Computed values

crystal, space group, system, method, remark, result, experimental value
hafnium(IV) sulfide, -, "bromine-on-sulfur substitution (BrS) in a sheet, 1 out of 24", DFT (LDA), doubtful: it includes the strain energy of another functional's geometry, substitution energy -0.15 eV, -
trigonal Cu2InAlO4, P-3m1, "(10-10) surface, 8.1-Å-thick slab", r²SCAN+rVV10, -, surface energy 0.89 J/m2, -
orthorhombic copper silver sulfide, Cmcm, "(010) surface, 10.1-Å-thick slab", DFT-r2SCAN, -, mean distance to the nearest neighbour 2.268 Å; distance between the film's outermost nuclei 9.392 Å; shortest distance between two atoms 2.115 Å, -
hexagonal molybdenum mononitride, P63/mmc, "(10-10) surface, 4.9-Å-thick slab", DFT-PBE, -, work function 4.45 eV, MoN (phase not stated): work function = 5.33 eV (capacitor top electrode material)
orthorhombic Na2LiGaAs2, Cmce, "silicon-on-arsenic substitution (SiAs) (site 1 of 2), 1 out of 8", PET-OMat-S (machine-learned potential), -, substitution energy 1.86 eV, -
SrCaTi2O6, Fm-3m, -, DFT-r2SCAN, doubtful: the cell and its end members may not have kept one structure, energy of mixing from SrTiO3 and CaTiO3 in the Pm-3m structure 2.747 meV/atom, -
rhombohedral Mg12As6BiP, R-3m, -, PET-OMAD-S (machine-learned potential), -, elastic constant C44 30.27 GPa; highest zone-centre vibration of the computed cell 345.4 cm⁻¹, -
B2 CoFe, Pm-3m, "Zn substituting for Co, 1 in 16", DFT-PBE, -, substitution energy 0.50 eV, -